{"formula": "ordered Ga₀.₅Al₁.₅O₃", "sg": "R3̄, No. 148", "case": "neutral aluminum-site vacancy (site 2 of 2), simulation box of 40 atoms", "xc": "GGA-PBE", "avg. 1NN radial relaxation around the defect (+ outward, − inward) [Å]": 0.152, "maximum atomic displacement in the host lattice [Å]": 0.216}
{"formula": "GaAl5N6", "sg": "Cm", "xc": "HSE06@PBE", "calculated width of the largest electronic gap close to EF [eV]": 4.887, "calculated electronic gap between occupied and empty levels [eV]": 4.887}
{"formula": "Se₄SnZr", "sg": "P2/m, No. 10", "case": "substitutional iodine impurity at the selenium site (next to 2 Sn and 1 Zr), substituted fraction x = 1/16", "xc": "DFT-LDA", "remark": "doubtful: it includes the strain energy of another functional's geometry", "substitution energy E_sub [eV]": -0.87}
{"formula": "CGe₄Si₃Sn₂(010) surface", "sg": "Imm2, No. 44", "case": "d_slab = 6.0 Å", "xc": "GGA-PBEsol", "remark": "doubtful: it includes the strain energy of another functional's geometry", "γ_surf [J m⁻²]": 0.97}
{"formula": "Ti2WMoS8", "sg": "P3m1", "case": "Cl substituting for S (site 5 of 8), 1 in 24", "xc": "PBE+D3(BJ)", "substitution energy E_sub [eV]": 1.11}
{"formula": "BaO₃Ta", "sg": "Pm3̄m, No. 221", "xc": "SevenNet-0 (machine-learned potential)", "vL (polycrystal) [km s⁻¹]": 5.647, "transverse elastic wave velocity in the polycrystal [km s⁻¹]": 3.020, "Debye temperature from elastic constants [K]": 414.9}
{"formula": "monoclinic O₆Sr₂WZn(010) surface", "case": "d_slab = 5.6 Å", "xc": "GGA-PBE", "electron affinity χ [eV]": 2.25}
{"formula": "AlCo", "sg": "R3̄m, No. 166", "case": "substitutional iron impurity at the cobalt site, substituted fraction x = 1/16", "xc": "GGA-PBEsol", "substitution energy E_sub [eV]": 0.27}